Simulation summary

With GGA-PBEsol, we obtain for a NiCu2Al(100) slab (space group I-4m2) (9.1 Å thick film) a vacuum work function of 4.6 eV.

With vdW-DF3-opt1, we obtain for a Co2CuSn4(10-11) slab (space group R-3m) (10.5 Å thick film) a vacuum work function of 4.5 eV.

With DFT-LDA, we obtain for a MgRh4Se8(001) slab (space group F-43m) (15.6 Å thick film) a vacuum work function of 5.6 eV.

Calculations on a V5Pd7(100) slab (space group C2/m) (12.2 Å thick film) with r2SCAN meta-GGA (remark: doubtful: the cells may be in different spin or electronic states, so their differences needn't come from the stated change) yield a vacuum work function of 4.4 eV.